DFT results

We ran HSE06@PBE on Be₂C (space group Fm3̄m) (uniaxial [110] strain of +1.5%) and found that its calculated band gap is 1.80 eV.
When Ti₂CO (space group R3̄m) (+1% biaxial strain parallel to (112̄0)) is calculated with DFT (PBE), the density of states within about 0.2 eV of the Fermi level is 0.442 states/eV per atom, the energy relative to the unstrained cell is 2.957 meV/atom and the mean in-plane stress, positive in tension is 4.428 GPa.
We ran rVV10 on ReTiMo₂Te₈ (space group Pmm2) (+1.12% shear deformation between [100] and [010]) and found that its density of states within about 0.4 eV of the Fermi level is 0.603 states/eV per atom, its energy relative to the unstrained cell is 0.379 meV/atom and its shear stress is 0.177 GPa.
We ran DFT-LDA on TiO₂(B) (space group C2/m) (+1.6% biaxial strain parallel to (001)) and found that its energy relative to the unstrained cell is 7.224 meV/atom and its mean in-plane stress, positive in tension is 6.100 GPa.